Computed values

## intermetallic Ca5Ni3 (#12)
r2SCAN meta-GGA results
volume per atom: 26.5 Å3/atom